Calculated properties

r2SCAN+rVV10//rev-vdW-DF2 predicts that the reaction MoCp(CO)2(NO)* → MoCp(CO)(NO)* + CO* on Mo(110) (remark: the same calculation in rev-vdW-DF2 missed its lab check; it probably has a faster way to split) has an activation barrier relative to the adsorbed reactant of 0.54 eV and an apparent activation barrier, referenced to the gas-phase reactant of -6.23 eV.
RPBE//rev-vdW-DF2 predicts that the ring-opening step cyclo[CCHCHCHCH]* -> CHCHCHCHC* on the Ru(0001) surface has an activation barrier relative to the adsorbed reactant of 0.61 eV.
RPBE//rev-vdW-DF2 gives the loss of one H atom from adsorbed Rh(CH2CHCH2)3 to the Rh(111) surface, leaving Rh(CH2CHCH2)2(CH2CHCH)* and H*, at an oxygen precoverage of 5.1 atoms per nm² (surface cell area 1.57 nm²) (remark: the reactant is unbound in this method, so this means little) an activation barrier relative to the adsorbed reactant of 1.07 eV.
rev-vdW-DF2 gives bond scission in adsorbed SiH2F yielding SiHF* + H* on the Si/Ti-terminated (131) plane of the C54 polymorph of TiSi2 (Miller indices for a < b < c) (remark: this method missed its lab check) an activation barrier relative to the adsorbed reactant of 0.55 eV.